DFT results

cubic Sc2O3 (Ia-3), Ta on Sc's site, on the 24d site with 6 O neighbours at a mean 2.12 Å by DD-RSH-CAM (remark: spin-orbit coupling matters here, and is left out; less sure for a partly filled d or f shell; the host's gap may be too wide) → (2+/+) charge transition level above the VBM 5.46 eV, (2+/+) charge transition level below the CBM 1.82 eV, (+/0) charge transition level above the VBM 5.76 eV, (+/0) charge transition level below the CBM 1.51 eV, (0/-) charge transition level above the VBM 6.01 eV, (0/-) charge transition level below the CBM 1.27 eV
galena (PbS) (Fm-3m), Si on S's site by DD-RSH-CAM (remark: spin-orbit coupling matters here, and is left out; this method missed its lab check) → (-/2-) charge transition level above the VBM 0.05 eV, (-/2-) charge transition level below the CBM 0.54 eV